First-principles data

Crystal & Case & Functional & Remark & Mean net Bader charge of Mg [e] & Mean net Bader charge of Hf [e] & Mean net Bader charge of O [e] \\
\hline
tetragonal (P42/nmc) HfO2 with Mg on 6.25% of the cation sites and compensating vacancies on 3.12% of the O sites & clamped to the polar phase's (001) plane at -2% biaxial strain, in its own lowest orientation, one quasi-random Hf30Mg2O62 cell & r2SCAN+rVV10 & the tetragonal cell is distorted, and is tetragonal only on average & 1.77 & 2.73 & -1.38 \\